optB88-vdW predicts that ordered Hf0.5Ti0.5N in #187 (remark: doubtful) has a mean Fermi velocity of 4.017 10⁵ m/s.
revPBE predicts that Ag1 In1 Se2 in #156 (remark: doubtful) has a mean Fermi velocity of 2.605 10⁵ m/s.
DFT (PBEsol) predicts that Cd1 Se2 Sn1 in #123 (ε = +2.4% along [001], all other strain components zero) (remark: doubtful) has a mean Fermi velocity of 6.596 10⁵ m/s.
DFT (PBEsol) gives hexagonal MnTe (uniaxially strained by +1% along [1-100]) a mean Fermi velocity of 2.918 10⁵ m/s and a largest spin moment on one atom of 3.937 μB. Experiment gives unstrained MnTe (NiAs type, P63/mmc) an ordered moment of 5 μB (for Mn).
LDA (VWN) predicts that CdI2-type IrTe2 (remark: doubtful) has a mean Fermi velocity of 5.873 10⁵ m/s.
DFT (PBEsol) predicts that niccolite (NiAs) (P63/mmc before relaxation) (remark: doubtful) has a mean Fermi velocity of 5.227 10⁵ m/s.
DFT (PBEsol) predicts that Al1 Cu1 Nb2 in #47 (biaxial ε_∥ = +1%, (001) plane) (remark: doubtful) has a mean Fermi velocity of 3.553 10⁵ m/s.
DFT (PBEsol) predicts that L12 Ni3Ge in #221 (at the lattice parameters of Ni3Si) has a mean Fermi velocity of 1.649 10⁵ m/s and a largest spin moment on one atom of 0.000 μB.
PBE+D3(BJ) gives InSb in Pmmn (-2.25% uniaxial strain along [100]) (remark: doubtful) a mean Fermi velocity of 10.39 10⁵ m/s.
DFT (LDA) predicts that N1 Zr1 in #194 (remark: doubtful) has a mean Fermi velocity of 4.889 10⁵ m/s.
DFT (PBEsol) predicts that Al1 As1 P1 Sb1 in #25 (remark: doubtful) has a mean Fermi velocity of 6.380 10⁵ m/s.
DFT (PBEsol) gives Heusler MnFe2Al in #225 (ε = +2.4% along [110], all other strain components zero) (remark: not the ground state) a mean Fermi velocity of 1.223 10⁵ m/s, a largest spin moment on one atom of 2.267 μB, an energy relative to the unstrained cell of 8.095 meV/atom and a uniaxial stress, positive in tension of 9.629 GPa.
DFT (PBEsol) gives hcp Pt a mean Fermi velocity of 3.746 10⁵ m/s and an energy relative to the fcc structure of 68.60 meV/atom.
DFT (PBEsol) predicts that CuAl in P4/mmm (remark: doubtful) has a mean Fermi velocity of 8.609 10⁵ m/s.
DFT (PBE) gives Cu1 Ga1 O2 in #156 (at 6 gigapascals) a mean Fermi velocity of 1.125 10⁵ m/s.
DFT (PBE) gives tetragonal CoFe (at 7.5 gigapascals) (remark: doubtful) a mean Fermi velocity of 3.418 10⁵ m/s.